DFT results

harmonic transition-state theory on rev-vdW-DF2 predicts that the step in which adsorbed CH<sub>3</sub>C(CH)C(CH<sub>3</sub>)CHO and adsorbed O react to give adsorbed CH<sub>3</sub>C(C)C(CH<sub>3</sub>)CHO and adsorbed OH on Ru(10-15) (remark: this method missed its lab check on barriers) has a log10(k<sub>f</sub>/s⁻¹) at 200 °C, per site at unit coverages of 2.0, a log10(k<sub>f</sub>/s⁻¹) at 300 °C, per site at unit coverages of 4.0, a log10(k<sub>f</sub>/s⁻¹) at 400 °C, per site at unit coverages of 5.4 and a log10 of the site-normalized backward rate constant in s⁻¹ at unit coverages, 300 °C of 0.6. harmonic transition-state theory on RPBE//rev-vdW-DF2 gives AlCl<sub>2</sub>* dissociation to AlCl* + Cl* at the (110) surface of molybdenum a decadic logarithm of the forward rate coefficient in s⁻¹ at 200 °C of 11.9, a decadic logarithm of the forward rate coefficient in s⁻¹ at 300 °C of 12.0, a decadic logarithm of the forward rate coefficient in s⁻¹ at 400 °C of 12.1 and a log10 of the site-normalized backward rate constant in s⁻¹ at unit coverages, 300 °C of 4.7.